DFT results

Task: estimate the SevenNet-0 (machine-learned potential) result for tetragonal VZn2Ge (P4/mmm) (remark: doubtful: it relaxed to a cell whose proportions differ from the given one's by over 8%).
Answer: average volume per atom 14.7 Å³/atom

Task: estimate the PBE+D4 result for AuAl5S8 (F-43m).
Answer: average volume per atom 18.1 Å³/atom